| formula | system | functional | remark | result |
|---|---|---|---|---|
| non-crystalline InGaZnO4 formed by cooling at 3 kelvin per picosecond | O atom (bonded to 1 In, 1 Ga and 2 Zn; 3.16 Å from the defect) at an O vacancy (charge 0; the missing O was bonded to 2 In, 1 Ga and 1 Zn; nearest metals Ga at 1.5 Å, Zn at 1.8 Å, In at 2.0 Å, In at 2.5 Å and Zn at 3.3 Å) | HSE06 on r2SCAN geometries | such values missed their lab check; a learned potential made the glass | electric quadrupole coupling constant C_Q of the O-17 nucleus 3.04 MHz |
| indium zinc oxide (amorphous, 2 In per 1 Zn) | O atom (bonded to 3 In and 1 Zn; 3.20 Å from the defect) at an O vacancy holding one H (charge -1; as H on metal; the missing O was bonded to 3 In; nearest metals In at 1.5 Å, In at 2.1 Å, In at 2.4 Å, Zn at 2.4 Å and In at 3.6 Å) | HSE06 on r2SCAN geometries | such values missed their lab check; a learned potential made the glass; it may ionize in a larger cell; metals trap two of the electrons, and in HSE06 such forms are almost never as stable as charge +1; includes a lasting rearrangement of the glass | electric quadrupole coupling constant C_Q of the O-17 nucleus -3.56 MHz |
| In-Ga-Zn oxide (amorphous, 10:1:1 metal atomic ratio) | O atom (bonded to 2 In and 1 Zn at 1.91 to 2.04 Å), defect-free, quenched sample 4 | r2SCAN with semicore states | such values missed their lab check; a learned potential made the glass | electric quadrupole coupling constant C_Q of the O-17 nucleus 4.55 MHz |
| In-Ga-Zn oxide (amorphous, 4:2:3 metal atomic ratio) | O atom (bonded to 3 In at 2.07 to 2.14 Å), defect-free, quenched sample 3 | LAK on r2SCAN geometries | such values missed their lab check; a learned potential made the glass | electric quadrupole coupling constant C_Q of the O-17 nucleus 3.00 MHz |
| In-Ga-Zn oxide (amorphous, 1:4:1 metal atomic ratio) | O atom (bonded to 1 In and 2 Ga at 1.84 to 2.21 Å), defect-free, quenched sample 1 | LAK on r2SCAN geometries | such values missed their lab check; a learned potential made the glass | electric quadrupole coupling constant C_Q of the O-17 nucleus 5.44 MHz |
| In-Ga-Zn oxide (amorphous, 3:1:2 metal atomic ratio) | O atom (neighbours Zn at 1.97 Å (which has 3 O), Zn at 2.00 Å (4 O), Zn at 2.09 Å (4 O), In at 2.10 Å (5 O); 2.43 Å from the defect) at an O vacancy (charge 0; the missing O was bonded to 2 In and 2 Zn; nearest metals Zn at 1.7 Å, In at 2.0 Å, Zn at 2.3 Å, In at 2.5 Å and In at 3.2 Å) | HSE06 on r2SCAN geometries | such values missed their lab check; a learned potential made the glass; it may ionize in a larger cell; the sign means little, as η is near 1 | electric quadrupole coupling constant C_Q of the O-17 nucleus 2.45 MHz; ηQ 1 |
| In-Ga-Zn oxide (amorphous, 5:1:6 metal atomic ratio) | O atom (bonded to 3 In and 1 Zn; 3.40 Å from the defect) at interstitial H (charge -1; as a hydroxyl; nearest metals Zn at 2.4 Å, Zn at 2.5 Å, Zn at 2.5 Å, Ga at 2.7 Å and In at 2.8 Å) | HSE06 on r2SCAN geometries | such values missed their lab check; a learned potential made the glass; it may ionize in a larger cell; metals trap two of the electrons, and in HSE06 such forms are almost never as stable as charge +1; includes a lasting rearrangement of the glass | electric quadrupole coupling constant C_Q of the O-17 nucleus 3.03 MHz |
| amorphous In-Zn oxide (In:Zn = 1:3) | O atom (bonded to 1 In and 3 Zn; 2.65 Å from the defect) at interstitial H (charge -1; as H on metal; nearest metals Zn at 1.7 Å, Zn at 1.8 Å, In at 2.7 Å, Zn at 2.7 Å and Zn at 2.9 Å) | HSE06 on r2SCAN geometries | such values missed their lab check; a learned potential made the glass; usually not the lowest form at this charge | electric quadrupole coupling constant C_Q of the O-17 nucleus 1.87 MHz |
| amorphous In-Ga-Zn oxide (In:Ga:Zn = 2:1:1) | O atom (of a hydroxyl; neighbours Zn at 1.99 Å (which has 4 O), In at 2.23 Å (6 O), In at 2.35 Å (7 O); H at 0.969 Å; 0.97 Å from the defect) at interstitial H (charge -1; as a hydroxyl; nearest metals Zn at 2.3 Å, In at 2.6 Å, In at 2.7 Å, In at 3.0 Å and In at 3.0 Å) | r2SCAN | such values missed their lab check; a learned potential made the glass; it may ionize in a larger cell; metals trap two of the electrons, and in HSE06 such forms are almost never as stable as charge +1 | electric quadrupole coupling constant C_Q of the O-17 nucleus -6.93 MHz; ηQ 0.43 |
| amorphous In-Ga oxide (In:Ga = 1:2) | O atom (bonded to 2 In and 2 Ga; to 2 In and 1 Ga without the defect; 3.97 Å from the defect) at interstitial H (charge -1; as a hydroxyl; nearest metals Ga at 2.5 Å, In at 2.6 Å, Ga at 2.7 Å, In at 2.7 Å and In at 3.5 Å) | r2SCAN | such values missed their lab check; a learned potential made the glass; metals trap two of the electrons, and in HSE06 such forms are almost never as stable as charge +1; includes a lasting rearrangement of the glass | electric quadrupole coupling constant C_Q of the O-17 nucleus 3.48 MHz; ηQ 0.61 |
| amorphous Ga-Zn oxide (Ga:Zn = 1:5) | O atom (bonded to 4 Zn; 3.27 Å from the defect) at an O vacancy (charge 0; the missing O was bonded to 4 Zn; nearest metals Zn at 1.4 Å, Zn at 1.9 Å, Zn at 1.9 Å, Ga at 3.3 Å and Zn at 3.5 Å) | LAK on r2SCAN geometries | such values missed their lab check; a learned potential made the glass | electric quadrupole coupling constant C_Q of the O-17 nucleus 2.24 MHz |
| In-Ga-Zn oxide (amorphous, 1:2:1 metal atomic ratio) | O atom (bonded to 1 In, 1 Ga and 1 Zn; 1.55 Å from the defect) at interstitial H (charge -1; as a hydroxyl; nearest metals Ga at 2.3 Å, In at 2.4 Å, Ga at 2.6 Å, Zn at 2.6 Å and In at 2.6 Å) | HSE06 on r2SCAN geometries | such values missed their lab check; a learned potential made the glass; metals trap two of the electrons, and in HSE06 such forms are almost never as stable as charge +1; includes a lasting rearrangement of the glass | electric quadrupole coupling constant C_Q of the O-17 nucleus 4.49 MHz |
| In-Ga-Zn oxide (amorphous, 1:3:2 metal atomic ratio) | O atom (bonded to 3 Ga; to 1 In and 2 Ga without the defect; 3.38 Å from the defect) at interstitial H (charge -1; as a hydroxyl; nearest metals Zn at 2.4 Å, In at 2.7 Å, In at 2.8 Å, Ga at 2.8 Å and Ga at 3.0 Å) | HSE06 on r2SCAN geometries | such values missed their lab check; a learned potential made the glass; it may ionize in a larger cell; metals trap two of the electrons, and in HSE06 such forms are almost never as stable as charge +1 | electric quadrupole coupling constant C_Q of the O-17 nucleus 4.34 MHz |
| In-Ga-Zn oxide (amorphous, 1:3:6 metal atomic ratio) | O atom (bonded to 1 In and 2 Ga at 1.82 to 2.13 Å), defect-free, quenched sample 4 | r2SCAN | such values missed their lab check; a learned potential made the glass | electric quadrupole coupling constant C_Q of the O-17 nucleus 4.79 MHz; ηQ 0.87 |
| indium gallium oxide (amorphous, 3 In per 1 Ga) | O atom (bonded to 2 In and 1 Ga; 3.41 Å from the defect) at interstitial H (charge -1; as a hydroxyl; nearest metals In at 2.5 Å, In at 2.7 Å, In at 2.7 Å, In at 2.7 Å and In at 2.8 Å) | HSE06 on r2SCAN geometries | such values missed their lab check; a learned potential made the glass; it may ionize in a larger cell; metals trap two of the electrons, and in HSE06 such forms are almost never as stable as charge +1 | electric quadrupole coupling constant C_Q of the O-17 nucleus 4.72 MHz |
| a-In2O3 | O atom (bonded to 4 In; 3.13 Å from the defect) at an O vacancy holding two H (charge 0; as two H on metals; the missing O was bonded to 4 In; nearest metals In at 2.0 Å, In at 2.1 Å, In at 2.9 Å, In at 3.2 Å and In at 3.6 Å) | r2SCAN | such values missed their lab check; a learned potential made the glass; the structure isn't a minimum in HSE06; the sign means little, as η is near 1 | electric quadrupole coupling constant C_Q of the O-17 nucleus -2.20 MHz; ηQ 0.90 |